First-principles data

RPBE on rescaled r2SCAN geometries run on Ru (P6_3/mmc, no. 194), pair of substitutional magnesium (replacing ruthenium) and interstitial carbon atoms, supercell with 96 lattice sites (remark: not checked against measurements; the interaction reaches far, so further shells and periodic images may matter; only an order of magnitude, with no vibrational entropy) finished: common logarithm of the equilibrium pair formation constant at 100 °C (pairs over the product of unbound solutes, each normalised per host atom, at infinite dilution) = 4.7, common logarithm of the equilibrium pair formation constant at 400 °C (pairs over the product of unbound solutes, each normalised per host atom, at infinite dilution) = 3.1
PBEsol on rescaled r2SCAN geometries run on Al (Fm-3m, no. 225), pair of substitutional titanium (replacing aluminum) and interstitial hydrogen atoms, supercell with 108 lattice sites (remark: not checked against measurements; only an order of magnitude, with no vibrational entropy) finished: common logarithm of the equilibrium pair formation constant at 100 °C (pairs over the product of unbound solutes, each normalised per host atom, at infinite dilution) = 5.3
RPBE on rescaled r2SCAN geometries run on Cu (Fm-3m, no. 225), pair of Ta atoms, each substituting for Cu,, supercell with 108 lattice sites (remark: not checked against measurements; the interaction reaches far, so further shells and periodic images may matter; only an order of magnitude, with no vibrational entropy) finished: common logarithm of the equilibrium pair formation constant at 100 °C (pairs over the product of unbound solutes, each normalised per host atom, at infinite dilution) = 4.9, common logarithm of the equilibrium pair formation constant at 400 °C (pairs over the product of unbound solutes, each normalised per host atom, at infinite dilution) = 3.2
PBEsol on rescaled r2SCAN geometries run on Co (Fm-3m), Cu-C pair (Cu on Co's site and interstitial C), 108-site supercell (remark: not checked against measurements; only an order of magnitude, with no vibrational entropy) finished: common logarithm of the equilibrium pair formation constant at 100 °C (pairs over the product of unbound solutes, each normalised per host atom, at infinite dilution) = 1.5, common logarithm of the equilibrium pair formation constant at 400 °C (pairs over the product of unbound solutes, each normalised per host atom, at infinite dilution) = 1.3
RPBE on rescaled r2SCAN geometries run on NiSi (Pnma, no. 62), pair of carbon atoms substituting for nickel in off-center positions, isostructural with MnP, 96 atomic sites per supercell (remark: not checked against measurements; may include binding to the vacancy beside C; the two sharing one site, which wasn't tried, may be lower; the interaction reaches far, so further shells and periodic images may matter; only an order of magnitude, with no vibrational entropy) finished: common logarithm of the equilibrium pair formation constant at 100 °C (pairs over the product of unbound solutes, each normalised per host atom, at infinite dilution) = 17.0, common logarithm of the equilibrium pair formation constant at 400 °C (pairs over the product of unbound solutes, each normalised per host atom, at infinite dilution) = 9.6
DFT-r2SCAN run on Mo (Im-3m, no. 229), interstitial-interstitial C–N complex, supercell with 108 lattice sites (remark: not checked against measurements; the interaction reaches far, so further shells and periodic images may matter; only an order of magnitude, with no vibrational entropy) finished: common logarithm of the equilibrium pair formation constant at 100 °C (pairs over the product of unbound solutes, each normalised per host atom, at infinite dilution) = 5.7, common logarithm of the equilibrium pair formation constant at 400 °C (pairs over the product of unbound solutes, each normalised per host atom, at infinite dilution) = 3.5
DFT-r2SCAN run on CuAl2 (I4/mcm), Mn-O pair (Mn on Cu's site and interstitial O), θ phase structure, 96-site supercell (remark: not checked against measurements; the functionals find different magnetic states; only an order of magnitude, with no vibrational entropy) finished: common logarithm of the equilibrium pair formation constant at 100 °C (pairs over the product of unbound solutes, each normalised per host atom, at infinite dilution) = 2.4, common logarithm of the equilibrium pair formation constant at 400 °C (pairs over the product of unbound solutes, each normalised per host atom, at infinite dilution) = 1.9